Relaxed structures from a DFT study of H at the Σ5 (210)[001] symmetric tilt grain boundary in fcc Au

They can include metastable forms and reference structures, such as a clean host or a free molecule. Learned potentials proposed many of the starting structures, and made any amorphous part.

A periodic cell (Au116H), relaxed in r2SCAN with the first 14 atoms held:
117
Lattice="8.249 0 0 0 9.2226 0 0 0 27.4484" pbc="T T T"
Au 1.565 3.724 0.496
Au 4.618 3.721 0.494
Au 3.091 1.327 0.609
Au 7.217 8.387 0.556
Au 7.221 1.814 1.338
Au 5.208 6.375 1.347
Au 0.982 6.38 1.353
Au 0.982 1.768 26.095
Au 5.208 1.764 26.102
Au 7.221 6.426 26.11
Au 3.091 5.938 26.84
Au 7.217 3.776 26.893
Au 1.565 8.335 26.952
Au 4.618 8.333 26.954
Au 1.118 0.032 2.183
Au 5.064 0.036 2.183
Au 7.215 4.545 2.211
Au 3.093 4.748 2.505
Au 1.056 2.759 3.112
Au 5.127 2.758 3.111
Au 3.094 7.468 3.138
Au 7.214 7.369 3.18
Au 3.09 0.982 4.001
Au 7.215 0.914 4.05
Au 0.974 5.536 4.147
Au 5.206 5.534 4.147
Au 7.212 3.663 5.025
Au 1.037 8.323 4.981
Au 5.147 8.319 4.983
Au 3.088 3.664 5.089
Au 1.026 1.846 5.905
Au 5.151 1.85 5.889
Au 3.093 6.458 5.917
Au 7.206 6.472 5.953
Au 3.086 0.014 6.814
Au 7.22 0.021 6.818
Au 1.018 4.601 6.878
Au 5.151 4.6 6.898
Au 1.031 7.388 7.74
Au 3.085 2.763 7.826
Au 7.21 2.765 7.802
Au 5.138 7.397 7.768
Au 5.15 0.948 8.627
Au 1.034 0.95 8.696
Au 3.081 5.54 8.681
Au 7.204 5.533 8.692
Au 1.014 3.695 9.63
Au 3.03 8.309 9.585
Au 7.264 8.305 9.559
Au 5.147 3.641 9.705
Au 5.14 6.377 10.534
Au 1.02 6.494 10.532
Au 3.13 1.857 10.626
Au 7.189 1.853 10.595
Au 5.154 9.076 11.215
Au 3.082 4.666 11.45
Au 1.024 0.057 11.531
Au 7.17 4.628 11.469
Au 1.036 2.797 12.352
Au 3.04 7.434 12.419
Au 7.239 7.422 12.371
Au 5.023 3.248 12.752
Au 3.626 0.827 13.24
Au 6.751 0.79 13.229
Au 1.004 5.435 13.205
H 6.205 2.455 13.828
Au 3.651 5.412 14.198
Au 6.627 5.416 14.165
Au 1.076 0.874 14.311
Au 5.168 7.843 14.385
Au 3.123 2.807 15.098
Au 1.123 7.423 15.06
Au 7.353 2.848 15.171
Au 7.185 9.154 15.932
Au 1.111 4.674 15.953
Au 3.236 9.204 15.95
Au 5.187 4.47 16.267
Au 7.239 6.429 16.782
Au 3.183 6.457 16.83
Au 5.21 1.745 16.925
Au 1.095 1.843 16.962
Au 5.215 8.213 17.738
Au 1.069 8.282 17.785
Au 3.086 3.68 17.908
Au 7.317 3.689 17.911
Au 3.142 0.887 18.747
Au 7.255 0.891 18.733
Au 5.2 5.549 18.849
Au 1.073 5.553 18.762
Au 3.132 7.357 19.623
Au 7.263 7.357 19.625
Au 1.074 2.754 19.722
Au 5.187 2.761 19.693
Au 3.12 4.614 20.65
Au 7.256 4.615 20.641
Au 1.057 9.195 20.552
Au 5.196 9.195 20.55
Au 3.129 1.83 21.524
Au 7.239 1.841 21.489
Au 1.056 6.449 21.545
Au 5.185 6.453 21.569
Au 3.116 8.268 22.356
Au 7.244 8.262 22.416
Au 1.059 3.698 22.474
Au 5.171 3.695 22.476
Au 0.994 0.916 23.29
Au 5.228 0.91 23.303
Au 7.237 5.516 23.401
Au 3.105 5.589 23.449
Au 7.228 2.747 24.27
Au 3.105 2.853 24.309
Au 1.07 7.366 24.337
Au 5.137 7.369 24.337
Au 3.098 0.137 24.941
Au 7.228 9.153 25.236
Au 1.125 4.642 25.266
Au 5.072 4.647 25.265

A periodic cell (Au116H), relaxed in r2SCAN with the first 14 atoms held:
117
Lattice="8.249 0 0 0 9.2226 0 0 0 27.4484" pbc="T T T"
Au 1.565 3.724 0.496
Au 4.618 3.721 0.494
Au 3.091 1.327 0.609
Au 7.217 8.387 0.556
Au 7.221 1.814 1.338
Au 5.208 6.375 1.347
Au 0.982 6.38 1.353
Au 0.982 1.768 26.095
Au 5.208 1.764 26.102
Au 7.221 6.426 26.11
Au 3.091 5.938 26.84
Au 7.217 3.776 26.893
Au 1.565 8.335 26.952
Au 4.618 8.333 26.954
Au 1.123 0.032 2.183
Au 5.071 0.038 2.183
Au 7.225 4.546 2.21
Au 3.102 4.751 2.504
Au 1.071 2.76 3.111
Au 5.142 2.761 3.113
Au 3.104 7.471 3.138
Au 7.226 7.371 3.18
Au 3.107 0.985 4.001
Au 7.237 0.917 4.052
Au 0.998 5.541 4.149
Au 5.229 5.532 4.146
Au 7.247 3.666 5.029
Au 1.062 8.324 4.983
Au 5.171 8.32 4.981
Au 3.123 3.667 5.087
Au 1.059 1.849 5.905
Au 5.192 1.852 5.89
Au 3.134 6.462 5.921
Au 7.241 6.474 5.953
Au 3.123 0.022 6.813
Au 7.257 0.019 6.82
Au 1.071 4.606 6.879
Au 5.201 4.602 6.899
Au 1.081 7.388 7.741
Au 3.14 2.764 7.816
Au 7.263 2.77 7.815
Au 5.196 7.4 7.769
Au 5.206 0.952 8.627
Au 1.062 0.952 8.697
Au 3.15 5.539 8.691
Au 7.275 5.537 8.689
Au 1.095 3.698 9.63
Au 3.091 8.309 9.56
Au 7.326 8.307 9.58
Au 5.224 3.643 9.71
Au 5.229 6.377 10.536
Au 1.101 6.495 10.534
Au 3.177 1.853 10.588
Au 7.234 1.86 10.636
Au 5.207 9.078 11.213
Au 1.104 0.059 11.528
Au 3.211 4.619 11.463
Au 7.296 4.677 11.465
Au 1.091 2.797 12.349
Au 3.133 7.422 12.376
Au 7.336 7.443 12.413
Au 5.364 3.268 12.781
Au 3.617 0.795 13.23
Au 6.731 0.828 13.243
Au 1.141 5.431 13.206
H 4.146 2.469 13.813
Au 3.761 5.412 14.16
Au 6.743 5.437 14.217
Au 1.034 0.875 14.306
Au 5.193 7.848 14.386
Au 7.229 2.811 15.102
Au 0.951 7.424 15.052
Au 2.999 2.856 15.16
Au 3.161 9.153 15.931
Au 0.988 4.676 15.957
Au 7.114 9.213 15.952
Au 5.18 4.475 16.272
Au 3.109 6.432 16.773
Au 7.167 6.465 16.848
Au 5.13 1.749 16.924
Au 1.009 1.845 16.955
Au 5.128 8.217 17.739
Au 1.028 8.285 17.782
Au 3.029 3.697 17.896
Au 7.262 3.675 17.922
Au 3.085 0.896 18.735
Au 7.2 0.886 18.74
Au 1.021 5.556 18.765
Au 5.143 5.552 18.851
Au 3.077 7.356 19.614
Au 7.208 7.365 19.638
Au 1.031 2.753 19.721
Au 5.138 2.763 19.692
Au 5.145 9.198 20.549
Au 3.08 4.613 20.641
Au 7.218 4.616 20.648
Au 1.02 9.196 20.553
Au 3.092 1.831 21.523
Au 7.204 1.84 21.489
Au 1.022 6.448 21.548
Au 5.151 6.455 21.569
Au 3.085 8.266 22.356
Au 7.214 8.265 22.416
Au 1.034 3.698 22.476
Au 5.144 3.696 22.472
Au 0.973 0.915 23.293
Au 5.205 0.912 23.3
Au 7.215 5.518 23.403
Au 3.089 5.586 23.445
Au 7.213 2.747 24.27
Au 3.093 2.852 24.308
Au 1.059 7.367 24.337
Au 5.123 7.367 24.339
Au 3.09 0.136 24.941
Au 7.218 9.153 25.234
Au 1.119 4.645 25.266
Au 5.065 4.644 25.264

A periodic cell (Au116H), relaxed in r2SCAN with the first 14 atoms held:
117
Lattice="8.249 0 0 0 9.2226 0 0 0 27.4484" pbc="T T T"
Au 1.565 3.724 0.496
Au 4.618 3.721 0.494
Au 3.091 1.327 0.609
Au 7.217 8.387 0.556
Au 7.221 1.814 1.338
Au 5.208 6.375 1.347
Au 0.982 6.38 1.353
Au 0.982 1.768 26.095
Au 5.208 1.764 26.102
Au 7.221 6.426 26.11
Au 3.091 5.938 26.84
Au 7.217 3.776 26.893
Au 1.565 8.335 26.952
Au 4.618 8.333 26.954
Au 1.118 0.031 2.183
Au 5.066 0.036 2.184
Au 7.217 4.545 2.211
Au 3.092 4.748 2.508
Au 1.057 2.759 3.111
Au 5.127 2.76 3.11
Au 3.096 7.467 3.14
Au 7.216 7.368 3.183
Au 7.217 0.915 4.05
Au 3.09 0.985 3.998
Au 5.208 5.536 4.143
Au 0.976 5.535 4.153
Au 7.218 3.665 5.027
Au 1.04 8.321 4.979
Au 5.15 8.318 4.983
Au 3.085 3.666 5.095
Au 1.027 1.848 5.905
Au 5.153 1.853 5.884
Au 3.092 6.457 5.926
Au 7.21 6.469 5.964
Au 3.088 0.015 6.808
Au 7.227 0.019 6.811
Au 1.022 4.602 6.899
Au 5.148 4.609 6.883
Au 1.044 7.384 7.743
Au 3.076 2.765 7.834
Au 7.218 2.772 7.794
Au 5.139 7.391 7.766
Au 5.14 0.95 8.609
Au 1.044 0.959 8.697
Au 3.079 5.53 8.716
Au 7.209 5.522 8.713
Au 7.272 8.299 9.536
Au 3.038 8.324 9.587
Au 5.124 3.646 9.666
Au 1.018 3.71 9.689
Au 7.151 1.849 10.537
Au 5.124 6.38 10.532
Au 1.039 6.493 10.526
Au 3.062 1.879 10.66
Au 5.177 9.081 11.196
Au 1.015 0.057 11.518
Au 3.166 4.618 11.534
Au 7.083 4.617 11.491
H 3.977 2.325 12.284
Au 7.238 7.42 12.342
Au 0.804 2.791 12.413
Au 3.064 7.466 12.415
Au 1.03 5.452 13.136
Au 6.792 0.849 13.201
Au 5.2 3.336 13.196
Au 3.805 0.817 13.347
Au 6.737 5.469 14.233
Au 1.159 0.819 14.273
Au 3.582 5.481 14.27
Au 5.22 7.828 14.393
Au 7.341 2.816 15.069
Au 1.12 7.385 15.073
Au 3.108 2.797 15.172
Au 1.092 4.658 15.938
Au 7.21 9.17 15.894
Au 3.247 9.152 15.971
Au 5.203 4.464 16.24
Au 7.253 6.454 16.832
Au 5.24 1.737 16.89
Au 1.071 1.83 16.923
Au 3.177 6.441 16.9
Au 5.233 8.226 17.755
Au 1.077 8.292 17.796
Au 3.087 3.68 17.916
Au 7.322 3.677 17.879
Au 3.151 0.897 18.732
Au 7.263 0.891 18.724
Au 1.063 5.545 18.773
Au 5.211 5.54 18.831
Au 3.134 7.359 19.643
Au 7.264 7.361 19.646
Au 1.071 2.745 19.706
Au 5.194 2.756 19.674
Au 3.122 4.611 20.647
Au 7.255 4.608 20.636
Au 1.063 9.2 20.557
Au 5.199 9.2 20.553
Au 3.13 1.831 21.517
Au 7.239 1.839 21.486
Au 1.056 6.446 21.553
Au 5.188 6.449 21.563
Au 3.12 8.269 22.361
Au 7.244 8.262 22.424
Au 1.058 3.694 22.466
Au 5.173 3.692 22.464
Au 0.994 0.916 23.293
Au 5.228 0.911 23.303
Au 7.237 5.513 23.402
Au 3.107 5.586 23.446
Au 7.226 2.747 24.269
Au 3.106 2.851 24.302
Au 1.073 7.363 24.34
Au 5.137 7.366 24.337
Au 3.098 0.137 24.943
Au 7.227 9.153 25.238
Au 1.126 4.639 25.264
Au 5.072 4.643 25.263

A periodic cell (Au116H), relaxed in r2SCAN with the first 14 atoms held:
117
Lattice="8.249 0 0 0 9.2226 0 0 0 27.4484" pbc="T T T"
Au 1.565 3.724 0.496
Au 4.618 3.721 0.494
Au 3.091 1.327 0.609
Au 7.217 8.387 0.556
Au 7.221 1.814 1.338
Au 5.208 6.375 1.347
Au 0.982 6.38 1.353
Au 0.982 1.768 26.095
Au 5.208 1.764 26.102
Au 7.221 6.426 26.11
Au 3.091 5.938 26.84
Au 7.217 3.776 26.893
Au 1.565 8.335 26.952
Au 4.618 8.333 26.954
Au 1.123 0.029 2.183
Au 5.071 0.035 2.184
Au 7.225 4.546 2.213
Au 3.101 4.749 2.505
Au 1.069 2.759 3.111
Au 5.142 2.761 3.111
Au 3.105 7.467 3.143
Au 7.229 7.367 3.182
Au 7.239 0.916 4.048
Au 3.107 0.985 3.997
Au 5.23 5.535 4.142
Au 1 5.537 4.155
Au 7.249 3.665 5.033
Au 1.062 8.321 4.983
Au 5.17 8.32 4.981
Au 3.119 3.669 5.089
Au 1.058 1.85 5.905
Au 5.19 1.853 5.881
Au 3.132 6.458 5.93
Au 7.245 6.468 5.959
Au 3.116 0.021 6.807
Au 7.256 0.017 6.814
Au 1.069 4.604 6.901
Au 5.204 4.609 6.886
Au 1.071 7.384 7.742
Au 3.133 2.769 7.809
Au 7.274 2.77 7.817
Au 5.195 7.393 7.764
Au 5.216 0.95 8.608
Au 1.056 0.964 8.699
Au 3.147 5.527 8.713
Au 7.278 5.526 8.717
Au 3.083 8.305 9.54
Au 7.319 8.323 9.579
Au 5.246 3.645 9.668
Au 1.096 3.712 9.691
Au 3.213 1.852 10.538
Au 5.243 6.382 10.528
Au 1.079 6.492 10.524
Au 7.307 1.884 10.667
Au 5.188 9.085 11.195
Au 1.11 0.061 11.519
Au 3.298 4.611 11.49
Au 7.211 4.631 11.545
H 6.39 2.344 12.271
Au 3.134 7.423 12.339
Au 1.314 2.8 12.418
Au 7.304 7.472 12.402
Au 1.108 5.461 13.139
Au 3.579 0.855 13.201
Au 5.185 3.346 13.211
Au 6.575 0.824 13.34
Au 3.648 5.477 14.23
Au 0.962 0.825 14.277
Au 6.8 5.504 14.281
Au 5.148 7.844 14.381
Au 3.017 2.824 15.057
Au 0.965 7.392 15.075
Au 7.255 2.804 15.18
Au 1.017 4.666 15.94
Au 3.146 9.17 15.893
Au 7.108 9.162 15.971
Au 5.166 4.469 16.241
Au 3.1 6.458 16.829
Au 5.107 1.742 16.886
Au 1.039 1.837 16.924
Au 7.177 6.449 16.915
Au 5.117 8.232 17.755
Au 1.022 8.297 17.797
Au 3.031 3.685 17.866
Au 7.263 3.679 17.93
Au 3.083 0.898 18.727
Au 7.194 0.899 18.728
Au 1.032 5.547 18.777
Au 5.133 5.544 18.832
Au 3.077 7.361 19.636
Au 1.036 2.75 19.708
Au 5.134 2.759 19.674
Au 7.208 7.37 19.659
Au 3.083 4.608 20.639
Au 7.216 4.618 20.646
Au 1.019 9.203 20.558
Au 5.144 9.205 20.553
Au 3.092 1.833 21.52
Au 7.205 1.844 21.484
Au 1.022 6.449 21.555
Au 5.147 6.453 21.562
Au 3.085 8.27 22.365
Au 7.211 8.268 22.422
Au 1.034 3.697 22.47
Au 5.145 3.695 22.462
Au 0.972 0.918 23.295
Au 5.206 0.916 23.302
Au 7.213 5.518 23.404
Au 3.089 5.587 23.448
Au 7.214 2.75 24.268
Au 3.094 2.854 24.302
Au 1.057 7.368 24.339
Au 5.123 7.367 24.338
Au 3.09 0.141 24.945
Au 7.218 9.153 25.237
Au 1.118 4.643 25.265
Au 5.066 4.642 25.263

A periodic cell (Au116H), relaxed in r2SCAN with the first 14 atoms held:
117
Lattice="8.249 0 0 0 9.2226 0 0 0 27.4484" pbc="T T T"
Au 1.565 3.724 0.496
Au 4.618 3.721 0.494
Au 3.091 1.327 0.609
Au 7.217 8.387 0.556
Au 7.221 1.814 1.338
Au 5.208 6.375 1.347
Au 0.982 6.38 1.353
Au 0.982 1.768 26.095
Au 5.208 1.764 26.102
Au 7.221 6.426 26.11
Au 3.091 5.938 26.84
Au 7.217 3.776 26.893
Au 1.565 8.335 26.952
Au 4.618 8.333 26.954
Au 1.123 0.031 2.181
Au 5.071 0.04 2.18
Au 7.226 4.546 2.21
Au 3.101 4.748 2.505
Au 1.069 2.758 3.11
Au 5.143 2.761 3.113
Au 3.106 7.468 3.137
Au 7.229 7.368 3.181
Au 7.237 0.915 4.05
Au 3.107 0.984 3.996
Au 5.229 5.531 4.14
Au 0.999 5.537 4.151
Au 7.247 3.662 5.028
Au 1.062 8.321 4.977
Au 5.174 8.319 4.971
Au 3.12 3.662 5.089
Au 1.058 1.845 5.903
Au 5.187 1.85 5.89
Au 3.13 6.453 5.921
Au 7.241 6.464 5.953
Au 3.127 0.015 6.8
Au 7.258 0.013 6.814
Au 1.068 4.597 6.888
Au 5.197 4.598 6.889
Au 1.08 7.381 7.731
Au 5.189 7.392 7.75
Au 3.129 2.759 7.823
Au 7.264 2.76 7.812
Au 5.21 0.946 8.62
Au 1.072 0.945 8.688
Au 3.146 5.52 8.703
Au 7.267 5.524 8.691
Au 3.093 8.309 9.546
Au 7.318 8.303 9.566
Au 5.221 3.626 9.694
Au 1.084 3.69 9.659
Au 5.22 6.379 10.509
Au 1.092 6.492 10.504
Au 7.263 1.837 10.637
Au 3.193 1.855 10.587
Au 5.204 9.089 11.211
Au 7.263 4.596 11.443
Au 1.11 0.058 11.521
Au 3.242 4.593 11.495
Au 3.141 7.409 12.327
Au 1.15 2.79 12.397
Au 7.316 7.461 12.373
H 6.202 4.587 12.903
Au 5.098 3.191 13.126
Au 1.112 5.472 13.136
Au 3.602 0.836 13.218
Au 6.689 0.864 13.252
Au 3.637 5.484 14.25
Au 1.006 0.825 14.296
Au 5.161 7.872 14.335
Au 6.837 5.559 14.355
Au 3.026 2.819 15.069
Au 7.226 2.799 15.147
Au 0.968 7.391 15.093
Au 1.019 4.652 15.942
Au 3.156 9.148 15.908
Au 7.099 9.177 15.946
Au 5.165 4.474 16.25
Au 5.108 1.745 16.884
Au 1.03 1.844 16.926
Au 3.103 6.448 16.852
Au 7.187 6.467 16.941
Au 5.125 8.24 17.76
Au 1.031 8.309 17.804
Au 3.031 3.685 17.869
Au 7.266 3.68 17.914
Au 3.088 0.904 18.73
Au 7.196 0.901 18.722
Au 5.141 5.549 18.847
Au 1.035 5.551 18.786
Au 3.084 7.367 19.641
Au 1.034 2.753 19.707
Au 5.14 2.764 19.672
Au 7.213 7.376 19.665
Au 3.086 4.61 20.64
Au 7.219 4.619 20.642
Au 1.021 9.21 20.561
Au 5.151 9.211 20.559
Au 3.095 1.837 21.52
Au 7.207 1.847 21.484
Au 1.027 6.453 21.56
Au 5.15 6.456 21.573
Au 3.088 8.274 22.365
Au 7.215 8.27 22.425
Au 1.035 3.7 22.469
Au 5.147 3.697 22.463
Au 0.973 0.92 23.296
Au 5.207 0.918 23.304
Au 7.216 5.518 23.402
Au 3.091 5.587 23.449
Au 7.215 2.75 24.268
Au 3.094 2.855 24.304
Au 1.06 7.368 24.342
Au 5.123 7.367 24.343
Au 3.09 0.142 24.945
Au 7.218 9.154 25.237
Au 1.118 4.643 25.265
Au 5.067 4.642 25.263

A periodic cell (Au116H), relaxed in r2SCAN with the first 14 atoms held:
117
Lattice="8.249 0 0 0 9.2226 0 0 0 27.4484" pbc="T T T"
Au 1.565 3.724 0.496
Au 4.618 3.721 0.494
Au 3.091 1.327 0.609
Au 7.217 8.387 0.556
Au 7.221 1.814 1.338
Au 5.208 6.375 1.347
Au 0.982 6.38 1.353
Au 0.982 1.768 26.095
Au 5.208 1.764 26.102
Au 7.221 6.426 26.11
Au 3.091 5.938 26.84
Au 7.217 3.776 26.893
Au 1.565 8.335 26.952
Au 4.618 8.333 26.954
Au 1.119 0.03 2.182
Au 5.066 0.037 2.183
Au 7.218 4.544 2.211
Au 3.093 4.748 2.505
Au 1.057 2.758 3.11
Au 5.128 2.759 3.109
Au 3.097 7.467 3.139
Au 7.218 7.367 3.182
Au 7.22 0.914 4.049
Au 3.091 0.984 3.998
Au 5.21 5.536 4.141
Au 0.978 5.534 4.152
Au 7.219 3.663 5.025
Au 1.041 8.319 4.979
Au 5.153 8.318 4.98
Au 3.087 3.665 5.09
Au 1.03 1.846 5.904
Au 5.154 1.852 5.881
Au 3.094 6.456 5.924
Au 7.216 6.464 5.962
Au 3.089 0.013 6.806
Au 7.228 0.013 6.811
Au 1.028 4.6 6.901
Au 5.153 4.612 6.874
Au 1.042 7.38 7.743
Au 3.075 2.766 7.831
Au 7.229 2.765 7.788
Au 5.147 7.391 7.76
Au 5.146 0.948 8.603
Au 1.043 0.955 8.697
Au 3.086 5.534 8.713
Au 7.22 5.523 8.718
Au 7.28 8.3 9.547
Au 5.146 3.648 9.624
Au 3.039 8.33 9.576
Au 1.017 3.693 9.692
Au 7.152 1.849 10.547
Au 5.143 6.384 10.522
Au 1.054 6.475 10.527
Au 3.071 1.85 10.669
Au 5.164 9.102 11.196
Au 1.018 0.052 11.529
Au 3.155 4.62 11.534
Au 7.072 4.598 11.508
H 3.967 3.029 12.008
Au 7.233 7.417 12.325
Au 0.805 2.785 12.429
Au 3.082 7.44 12.378
Au 1.017 5.461 13.147
Au 6.755 0.839 13.212
Au 3.723 0.812 13.303
Au 5.21 3.275 13.273
Au 6.731 5.494 14.242
Au 1.121 0.802 14.286
Au 3.576 5.489 14.278
Au 5.204 7.841 14.368
Au 7.337 2.817 15.071
Au 1.109 7.377 15.099
Au 3.09 2.783 15.158
Au 1.088 4.652 15.946
Au 7.192 9.155 15.903
Au 3.24 9.158 15.967
Au 5.194 4.458 16.238
Au 5.23 1.735 16.891
Au 1.059 1.831 16.926
Au 3.173 6.444 16.904
Au 7.244 6.444 16.855
Au 5.221 8.227 17.759
Au 1.071 8.294 17.805
Au 3.082 3.677 17.911
Au 7.312 3.674 17.884
Au 3.142 0.897 18.733
Au 7.254 0.891 18.727
Au 1.061 5.543 18.779
Au 5.201 5.537 18.832
Au 3.129 7.359 19.647
Au 1.067 2.745 19.709
Au 5.186 2.755 19.676
Au 7.256 7.361 19.652
Au 3.118 4.609 20.649
Au 7.25 4.608 20.637
Au 1.057 9.2 20.56
Au 5.192 9.201 20.557
Au 3.126 1.831 21.519
Au 7.235 1.84 21.488
Au 1.052 6.446 21.556
Au 5.184 6.448 21.564
Au 3.115 8.269 22.364
Au 7.24 8.262 22.427
Au 1.055 3.694 22.468
Au 5.17 3.692 22.465
Au 0.992 0.916 23.294
Au 5.226 0.911 23.305
Au 7.234 5.513 23.403
Au 3.105 5.585 23.448
Au 7.225 2.747 24.27
Au 3.105 2.852 24.304
Au 1.071 7.363 24.341
Au 5.135 7.366 24.338
Au 3.097 0.139 24.945
Au 7.226 9.153 25.239
Au 1.125 4.64 25.265
Au 5.071 4.643 25.263

A periodic cell (Au115H), relaxed in r2SCAN with the first 14 atoms held:
116
Lattice="8.249 0 0 0 9.2226 0 0 0 27.4484" pbc="T T T"
Au 1.565 3.724 0.496
Au 4.618 3.721 0.494
Au 3.091 1.327 0.609
Au 7.217 8.387 0.556
Au 7.221 1.814 1.338
Au 5.208 6.375 1.347
Au 0.982 6.38 1.353
Au 0.982 1.768 26.095
Au 5.208 1.764 26.102
Au 7.221 6.426 26.11
Au 3.091 5.938 26.84
Au 7.217 3.776 26.893
Au 1.565 8.335 26.952
Au 4.618 8.333 26.954
Au 1.133 0.03 2.198
Au 5.075 0.045 2.194
Au 7.235 4.551 2.219
Au 3.109 4.754 2.512
Au 1.088 2.765 3.123
Au 5.16 2.772 3.133
Au 7.248 7.387 3.193
Au 3.122 7.478 3.168
Au 3.13 1 4.029
Au 7.263 0.937 4.074
Au 1.028 5.566 4.171
Au 5.251 5.557 4.158
Au 7.281 3.697 5.037
Au 1.097 8.357 5.024
Au 5.211 8.354 5.01
Au 3.166 3.699 5.113
Au 1.105 1.887 5.931
Au 5.235 1.879 5.942
Au 3.171 6.505 5.955
Au 7.286 6.511 5.976
Au 3.192 0.063 6.865
Au 7.308 0.062 6.874
Au 1.121 4.654 6.918
Au 5.26 4.654 6.92
Au 7.327 2.822 7.823
Au 5.266 7.448 7.812
Au 1.125 7.451 7.802
Au 3.213 2.819 7.851
Au 1.146 1.01 8.718
Au 3.218 5.618 8.719
Au 7.339 5.608 8.748
Au 5.316 0.995 8.751
Au 3.241 8.385 9.613
Au 1.143 3.751 9.684
Au 5.335 3.759 9.703
Au 7.36 8.387 9.688
Au 3.311 1.902 10.586
Au 1.135 6.541 10.571
Au 5.377 6.533 10.649
Au 7.365 1.934 10.708
Au 3.309 4.677 11.423
Au 1.174 0.107 11.468
Au 5.444 0.043 11.554
Au 7.326 4.679 11.569
Au 3.21 7.442 12.301
Au 1.275 2.82 12.44
Au 5.255 2.983 12.601
Au 7.482 7.657 12.642
Au 3.421 0.857 13.227
Au 1.209 5.467 13.208
H 6.252 2.079 13.674
Au 3.858 5.414 14.067
Au 0.721 0.76 14.17
Au 6.728 5.481 14.206
Au 5.146 7.983 14.273
Au 7.128 2.742 15.008
Au 2.904 2.905 14.964
Au 0.828 7.388 15.089
Au 3.031 9.127 15.834
Au 0.865 4.627 15.919
Au 6.991 9.178 15.94
Au 5.114 4.428 16.22
Au 3.017 6.382 16.705
Au 4.981 1.709 16.807
Au 0.946 1.796 16.817
Au 7.064 6.422 16.882
Au 5.011 8.194 17.692
Au 2.953 3.647 17.801
Au 0.968 8.262 17.776
Au 7.203 3.609 17.859
Au 3 0.875 18.682
Au 7.12 0.869 18.685
Au 0.972 5.52 18.732
Au 5.067 5.518 18.807
Au 5.083 2.734 19.627
Au 3.026 7.332 19.6
Au 7.149 7.35 19.617
Au 0.983 2.724 19.657
Au 0.963 9.182 20.53
Au 5.087 9.185 20.513
Au 3.035 4.58 20.596
Au 7.172 4.593 20.6
Au 3.053 1.815 21.487
Au 7.168 1.827 21.451
Au 0.985 6.428 21.523
Au 5.112 6.436 21.541
Au 3.047 8.256 22.344
Au 0.998 3.682 22.443
Au 5.117 3.68 22.435
Au 7.175 8.251 22.398
Au 0.948 0.904 23.279
Au 5.182 0.907 23.277
Au 7.191 5.505 23.385
Au 3.07 5.572 23.419
Au 7.197 2.739 24.257
Au 3.077 2.844 24.278
Au 1.042 7.359 24.324
Au 5.105 7.355 24.328
Au 3.082 0.133 24.933
Au 7.205 9.148 25.223
Au 1.114 4.637 25.254
Au 5.056 4.633 25.252

A periodic cell (Au116H), relaxed in r2SCAN with the first 14 atoms held:
117
Lattice="8.249 0 0 0 9.2226 0 0 0 27.4484" pbc="T T T"
Au 1.565 3.724 0.496
Au 4.618 3.721 0.494
Au 3.091 1.327 0.609
Au 7.217 8.387 0.556
Au 7.221 1.814 1.338
Au 5.208 6.375 1.347
Au 0.982 6.38 1.353
Au 0.982 1.768 26.095
Au 5.208 1.764 26.102
Au 7.221 6.426 26.11
Au 3.091 5.938 26.84
Au 7.217 3.776 26.893
Au 1.565 8.335 26.952
Au 4.618 8.333 26.954
Au 1.119 0.031 2.183
Au 5.066 0.035 2.184
Au 7.217 4.544 2.212
Au 3.094 4.746 2.507
Au 1.06 2.757 3.111
Au 5.13 2.758 3.111
Au 3.096 7.464 3.141
Au 7.216 7.363 3.182
Au 7.22 0.909 4.048
Au 3.093 0.979 4.001
Au 5.21 5.529 4.149
Au 0.979 5.53 4.152
Au 7.221 3.657 5.031
Au 1.04 8.313 4.979
Au 5.151 8.311 4.982
Au 3.093 3.66 5.093
Au 1.03 1.84 5.9
Au 5.159 1.843 5.884
Au 3.099 6.446 5.928
Au 7.213 6.458 5.962
Au 3.089 0.003 6.81
Au 7.226 0.006 6.814
Au 1.029 4.594 6.894
Au 5.16 4.591 6.899
Au 1.042 7.366 7.744
Au 3.088 2.752 7.825
Au 7.218 2.757 7.81
Au 5.147 7.378 7.765
Au 5.154 0.938 8.608
Au 1.034 0.941 8.684
Au 3.103 5.514 8.717
Au 7.217 5.509 8.716
Au 7.277 8.285 9.547
Au 3.039 8.294 9.566
Au 5.147 3.616 9.71
Au 1.035 3.688 9.652
Au 5.161 6.365 10.546
Au 1.046 6.461 10.543
Au 3.131 1.845 10.622
Au 7.193 1.824 10.592
Au 5.162 9.096 11.2
Au 1.057 0.066 11.513
Au 3.164 4.59 11.521
Au 7.14 4.564 11.486
Au 7.207 7.459 12.324
Au 1.011 2.794 12.358
Au 3.101 7.428 12.365
Au 5.138 3.232 13.024
Au 3.643 0.847 13.243
Au 6.699 0.879 13.242
Au 1.013 5.393 13.2
H 0.176 7.222 13.632
Au 6.576 5.436 14.139
Au 3.626 5.46 14.225
Au 1.062 0.89 14.296
Au 5.157 7.884 14.4
Au 3.123 2.823 15.106
Au 7.286 2.864 15.063
Au 1.189 7.441 15.087
Au 7.176 9.209 15.924
Au 3.228 0.016 15.968
Au 1.082 4.661 15.963
Au 5.187 4.493 16.264
Au 7.232 6.462 16.766
Au 5.216 1.775 16.913
Au 1.062 1.863 16.932
Au 3.176 6.471 16.867
Au 5.218 8.236 17.739
Au 1.059 8.302 17.79
Au 3.079 3.69 17.905
Au 7.31 3.703 17.886
Au 3.138 0.911 18.743
Au 7.252 0.911 18.734
Au 1.058 5.566 18.76
Au 5.194 5.56 18.846
Au 3.126 7.376 19.632
Au 7.253 7.374 19.629
Au 1.065 2.766 19.708
Au 5.187 2.775 19.687
Au 5.192 9.209 20.549
Au 3.111 4.623 20.647
Au 7.251 4.627 20.636
Au 1.053 9.21 20.552
Au 3.123 1.841 21.519
Au 7.235 1.851 21.492
Au 1.051 6.459 21.543
Au 5.183 6.462 21.565
Au 3.112 8.278 22.359
Au 7.24 8.271 22.422
Au 1.052 3.705 22.469
Au 5.167 3.703 22.467
Au 0.993 0.922 23.292
Au 5.224 0.917 23.302
Au 7.235 5.522 23.401
Au 3.102 5.593 23.444
Au 7.224 2.753 24.27
Au 3.103 2.856 24.303
Au 1.069 7.369 24.337
Au 5.134 7.371 24.337
Au 3.097 0.141 24.944
Au 7.226 9.155 25.237
Au 1.125 4.643 25.264
Au 5.07 4.646 25.262
